{"compound": "intermetallic W4Mo2Ir3Ag3", "space_group": "Pm, no. 6", "system": "-3% biaxial strain parallel to (001), zero out-of-plane strain", "method": "DFT-r2SCAN", "density of states within about 0.4 eV of the Fermi energy [states/eV per atom]": 0.560, "total energy per atom referenced to zero strain [meV per atom]": 62.94, "mean in-plane normal stress in the tension-positive convention [GPa]": -23.30}
{"compound": "AuAg3", "space_group": "P63/mmc", "method": "DFT-PBE", "density of states within about 0.2 eV of the Fermi energy [states/eV per atom]": 0.296}
{"compound": "ordered Si0.5Ge0.5C7", "space_group": "Imm2, no. 44", "system": "(100)-plane biaxial strain: +1.5%", "method": "HSE06@PBE", "calculated minimum direct energy gap [eV]": 2.190}
{"compound": "CuScI3Br", "space_group": "Cm, no. 8", "system": "in the unit cell of CuGaI3Br", "method": "DFT (LDA)", "calculated minimum direct energy gap [eV]": 0.218}
{"compound": "ordered Hf0.5Zr0.5SiSe4", "space_group": "C222, no. 21", "method": "DFT-PBEsol", "electron effective mass m* [m0]": 0.51}
{"compound": "iron nickel oxide (FeNiO2)", "space_group": "C2/m, no. 12", "system": "-0.5% strain applied along the [010] axis", "method": "SevenNet-l3i5 (machine-learned potential)", "remark": "doubtful: it relaxed to a cell whose proportions differ from the given one's by over 8%", "cell volume per atom [Å³ per atom]": 10.1}
{"compound": "Si7C", "space_group": "C2/m, no. 12", "system": "(001)-plane biaxial strain: +0.75%", "method": "GFN1-xTB (tight binding)", "density of states within about 0.4 eV of the Fermi energy [states/eV per atom]": 0.120}
{"compound": "lanthanum scandium aluminum oxide (LaScAl2O6)", "space_group": "P4/mmm, no. 123", "method": "RPBE", "electron effective mass m* [m0]": 0.87}